Computed values

We ran ωB97X-D3(BJ) on gaseous GaBr3(CO)⁻ (doublet, anion of: tribromo(carbonyl)gallium) and found that its Hirshfeld ρs(CO ligand) is 0.74.

We ran ωB97X-D3(BJ) on gaseous RhCp(CO)(NCMe)⁺ (doublet, cation of: (acetonitrile)(carbonyl)(cyclopentadienyl)rhodium) and found that its Hirshfeld ρs(CO ligand) is 0.06 and its Hirshfeld spin population on the acetonitrile ligand is 0.04.

We ran ωB97X-D3(BJ) on gaseous Zr(OMe)4(CO)⁻ (doublet, anion of: carbonyltetramethoxozirconium) and found that its Hirshfeld ρs(CO ligand) is 0.71.

When gaseous RhCp(CO)(NMe3)⁻ (doublet, anion of: carbonyl(cyclopentadienyl)(trimethylamine)rhodium) is calculated with ωB97X-D3(BJ), the Hirshfeld ρs(CO ligand) is 0.00 and the Hirshfeld spin population on the trimethylamine ligand is 0.08.

When gaseous RhCp(CO)(py)⁻ (doublet, anion of: carbonyl(cyclopentadienyl)(pyridine)rhodium) is calculated with ωB97X-D3(BJ), the Hirshfeld ρs(CO ligand) is 0.00 and the Hirshfeld spin population on the pyridine ligand is 0.98.

We ran ωB97X-D3(BJ) on gaseous RhCp(CO)(PH3)⁺ (doublet, cation of: carbonyl(cyclopentadienyl)(phosphine)rhodium) and found that its Hirshfeld ρs(CO ligand) is 0.06 and its phosphine ligand Hirshfeld spin population is 0.04.

We ran ωB97X-D3(BJ) on gaseous Mo(EtCp)(CO)(NO)⁺ (doublet, cation of: carbonyl(ethylcyclopentadienyl)(nitrosyl)molybdenum) and found that its Hirshfeld ρs(CO ligand) is 0.16 and its Hirshfeld spin population on the nitrosyl ligand is -0.30.

When gaseous CoCp(CO)(NH3) (name: ammine(carbonyl)(cyclopentadienyl)cobalt) is calculated with ωB97X-D3(BJ) (remark: a ground state's spin is unsure), the Hirshfeld ρs(CO ligand) is -0.08 and the ammine ligand spin population (Hirshfeld) is 0.06.